Calculated properties

Task: estimate the GGA-PBEsol result for W.
Answer: DOS within ~0.4 eV of E$_{F}$ 0.472 states/eV per atom

Q: What does r²SCAN give for neutral antisite copper on the nickel sublattice in NiCu$_{4}$ (#139) (supercell size: 25 atoms)?
A: The DOS within ~0.4 eV of E$_{F}$ is 0.502 states/eV per atom.

Task: estimate the HSE result for substitutional indium on the gold site in K$_{3}$NaAu$_{2}$Bi$_{2}$ (#6) (substituted fraction x = 1/8).
Answer: calculated occupied-unoccupied gap 0.000 eV

Task: estimate the HSE result for substitutional nickel on the iridium site in LiSr$_{3}$IrO$_{6}$ (#167) (substituted fraction x = 1/4) (remark: doubtful).
Answer: total magnetic moment per cell 2.999 μ_B and maximum spin magnetic moment on a single atom 1.441 μ_B